{"formula": "AbC/BcA-stacked SnSSe over PtSe2 (S, Sn and Se planes from the bottom up)", "case": "stacking order: bottom → top, anions: uppercase, in-plane lattices: strained to match", "xc": "LDA", "remark": "not checked against measurements", "total energy referenced to the AbC AbC stacking order [meV per unit cell]": 25.02, "perpendicular distance between facing atomic planes of neighbouring layers [Å]": 2.727, "out-of-plane potential difference (top minus bottom, in vacuum) [mV]": 200.5, "frequency of the shearing vibration between rigid layers [1/cm]": 19.1, "out-of-plane rigid-layer mode frequency [1/cm]": 33.6}
{"formula": "AbC CaB-stacked ZrSSe on ZrS2, with ZrSSe ordered S-Zr-Se from the bottom", "case": "stacking order: bottom → top, anions: uppercase, in-plane lattices: strained to match", "xc": "optB86b-vdW", "remark": "not checked against measurements; sensitive to the choice of valence shells", "total energy referenced to the AbC AbC stacking order [meV per unit cell]": 75.83, "perpendicular distance between facing atomic planes of neighbouring layers [Å]": 3.449}